DFT results

With r²SCAN, we obtain for Cl_O in low-density a-InGaZnO4 (4.75 g/cm³) (EF = E_CBM, chemical potentials from ½Cl2 and ½O2, O site with bonds of 1.88 Å to Ga, 2.10 and 2.22 Å to In and 2.48 Å to Zn before substitution) (remark: a learned potential made the glass; not checked against measurements; one site in one model; may include the glass's own relaxation) a formation energy (charge +1) of 1.68 eV.
With r2SCAN+rVV10//rev-vdW-DF2, we obtain for atomic H adsorbed on Rh(211) precovered with 20.6 Si per nm² (1.07 nm² cell) (remark: the same calculation in rev-vdW-DF2 missed its lab check on clean surfaces; the surface itself rearranges; the layer rearranges into a lower form than its reference; the slab's lower magnetic state isn't used) a formation energy (against H2(g)) of -0.40 eV and a change in adsorption energy from the clean surface (positive if weaker) of 0.27 eV.
With r2SCAN+rVV10//rev-vdW-DF2, we obtain for NH2NH on O-precovered Ru(0001) (5.9 O/nm²) (periodic surface cell of 1.02 square nanometres) (remark: the same calculation in rev-vdW-DF2 missed its lab check on clean surfaces) a formation energy (against NH3(g) and H2(g)) of 0.12 eV and a change in adsorption energy from the clean surface (positive if weaker) of 0.06 eV.
Calculations on Ti(CH3C(CH2)CH3)Br3 adsorbed on Al-terminated γ-TiAl(110) with r2SCAN+rVV10//rev-vdW-DF2 (remark: the same calculation in rev-vdW-DF2 missed its lab check; some starts fell apart, so it may be short-lived; the slab's lower magnetic state isn't used) yield a formation energy (against Ti(s), HBr(g), CH4(g) and H2(g)) of -2.70 eV.
With RPBE//rev-vdW-DF2, we obtain for Ta(N(CH3)2)4 adsorbed on N-terminated ε-TaN(10-11) (remark: the same calculation in rev-vdW-DF2 missed its lab check) a formation energy (against Ta(s), CH4(g), NH3(g) and H2(g)) of 8.11 eV.
With r2SCAN+rVV10//rev-vdW-DF2, we obtain for CHCHCCCHCH adsorbed on Si-terminated IrSi(011) (axes b < a < c) (remark: the same calculation in rev-vdW-DF2 missed its lab check) a formation energy (against CH4(g) and H2(g)) of 7.44 eV.
Calculations on Ir(MeCp) adsorbed on Ir(211) with rev-vdW-DF2 (remark: this method missed its lab check) yield a formation energy (against Ir(s), CH4(g) and H2(g)) of 4.08 eV.
With r2SCAN+rVV10//rev-vdW-DF2, we obtain for CH3NC(CH2)NCH2 adsorbed on Si-terminated NiSi2(111) (remark: the same calculation in rev-vdW-DF2 missed its lab check) a formation energy (against CH4(g), NH3(g) and H2(g)) of 4.63 eV.
Calculations on SiClN(CH3)2 adsorbed on Si-terminated MnP-type RhSi(011) (axes b < a < c) with optB88-vdW//rev-vdW-DF2 (remark: the same calculation in rev-vdW-DF2 missed its lab check) yield a formation energy (against CH4(g), NH3(g), SiH4(g), HCl(g) and H2(g)) of -1.42 eV.
Calculations on substitutional Cl on the O site in amorphous In-Ga-O (In:Ga = 1:2) (averaged across sites, EF at the CBM, relative to half the Cl2 and half the O2 energies) with HSE (remark: a learned potential made the glass; not checked against measurements; some of its traps are shallow in r2SCAN, and may ionise in a larger cell) yield a formation energy (charge -1) of 3.31 eV.
Calculations on a substitutional chlorine impurity (Cl_O) in amorphous In-Ga-Zn-O of composition In:Ga:Zn = 1:3:2 (EF = E_CBM, chemical potentials from ½Cl2 and ½O2, O site with bonds of 1.79 Å to Ga, 1.94 and 2.10 Å to Zn and 2.41 Å to In before substitution) with HISS (remark: a learned potential made the glass; not checked against measurements; one site in one model; the ion has left its site, so it's more like an interstitial near a neutral vacancy) yield a formation energy (charge -1) of 1.85 eV.
Calculations on NH on the Si-terminated C49-TiSi2(021) surface (a < c < b) with RPBE//rev-vdW-DF2 (remark: the same calculation in rev-vdW-DF2 missed its lab check) yield a formation energy (against NH3(g) and H2(g)) of -0.35 eV.